BaTiO3 perovskite, (001) film clamped to the lattice of LaNiO3, space group P4mm, pseudocubic axes a ≤ b / PBEsol on r²SCAN+rVV10 geometries (remark: not checked against measurements) / mean Ba Born charge Z* parallel to a: 2.75 e / average Ba Born charge Z* parallel to b: 2.75 e / average dynamical effective charge of barium in the c direction: 3.00 e / mean Ti Born charge Z* parallel to a: 6.72 e / average Ti Born charge Z* parallel to b: 6.72 e / average dynamical effective charge of titanium in the c direction: 4.14 e
perovskite BaZrO3 with 1 La for Ba and 1 K for Ba in 8 formula units, lowest arrangement found, stress-free, space group P-4m2, pseudocubic axes a ≤ b ≤ c / PBEsol on r²SCAN+rVV10 geometries (remark: not checked against measurements) / mean Ba Born charge Z* parallel to a: 2.67 e / average Ba Born charge Z* parallel to b: 2.67 e / average dynamical effective charge of barium in the c direction: 2.82 e / mean K Born charge Z* parallel to a: 1.22 e / average K Born charge Z* parallel to b: 1.22 e / average dynamical effective charge of potassium in the c direction: 1.28 e
perovskite-phase BaTiO3 with Ca occupying 1 of the Ba sites and Hf occupying 1 of the Ti sites in 8 formula units, one quasi-random cell, stress-free, space group R3m, pseudocubic axes a ≤ b ≤ c / PBEsol on r²SCAN+rVV10 geometries (remark: not checked against measurements) / mean Ba Born charge Z* parallel to a: 2.79 e / average Ba Born charge Z* parallel to b: 2.79 e / average dynamical effective charge of barium in the c direction: 2.79 e / mean Ca Born charge Z* parallel to a: 2.59 e / average Ca Born charge Z* parallel to b: 2.59 e / average dynamical effective charge of calcium in the c direction: 2.59 e